Computed values

1. the reaction BO* → B* + O* on Al/Ni-terminated NiAl(110): rev-vdW-DF2 (remark: the barrier may be too low, as DFT didn't follow the whole path) stretched B-O bond length in the TS geometry (bond breaking) 2.08 Å, magnitude of the imaginary vibrational wavenumber at the saddle point, slab kept rigid 78 1/cm, net Bader charge of the adsorbate at the transition state -2.14 e, zero-point energy correction to the forward activation energy -0.03 eV
2. acac-release step BHOC(CH$_3$)(CHC(CH$_3$)(O))* ⟶ acac* + BH* at the Mo(110) surface, acac: acetylacetonate: rev-vdW-DF2 stretched B-O bond length in the TS geometry (bond breaking) 1.91 Å, magnitude of the imaginary vibrational wavenumber at the saddle point, slab kept rigid 340 1/cm, net Bader charge of the adsorbate at the transition state -2.08 e, zero-point energy correction to the forward activation energy -0.07 eV
3. acac-release step BHOC(CH$_3$)(CHC(CH$_3$)(O))* ⟶ acac* + BH* at the Ru(10$\bar{1}$5) surface, acac: acetylacetonate: rev-vdW-DF2 stretched B-O bond length in the TS geometry (bond breaking) 1.97 Å, magnitude of the imaginary vibrational wavenumber at the saddle point, slab kept rigid 234 1/cm, net Bader charge of the adsorbate at the transition state -0.80 e, zero-point energy correction to the forward activation energy -0.07 eV
4. ligand dissociation step on Cu(111) (BHOC(CF$_3$)(CHC(CF$_3$)(O))* → hfac* + BH*), hfac: hexafluoroacetylacetonate: rev-vdW-DF2 stretched B-O bond length in the TS geometry (bond breaking) 2.21 Å, magnitude of the imaginary vibrational wavenumber at the saddle point, slab kept rigid 216 1/cm, net Bader charge of the adsorbate at the transition state -0.69 e, zero-point energy correction to the forward activation energy 0.00 eV